Calculations on orthorhombic Mg2GeZnO4 in Pmm2 with hybrid DFT (HSE06) yield an effective mass of electrons of 0.40 m₀.
Calculations on hexagonal AlB2 in P6/mmm (uniaxial strain ε = +1.2% along [11-20]) with SCAN yield an average DOS within approximately ±0.2 eV of the Fermi level of 0.123 states/eV per atom, an E(ε) − E(0) of 1.901 meV atom⁻¹ and a uniaxial tensile stress (negative in compression) of 6.637 GPa.
With DFT (r2SCAN), we obtain for tetragonal Cs2MgH4 in I4/mmm (-2.4% biaxial strain parallel to (100)) an E(ε) − E(0) of 2.680 meV atom⁻¹ and a ⟨σ_∥⟩ (tension positive) of -0.969 GPa.
With HSE03, we obtain for cubic BaLaPt4 in F-43m (lattice parameters set to CaLaPt4 values) a calculated VBM–CBM gap of 0.00 eV.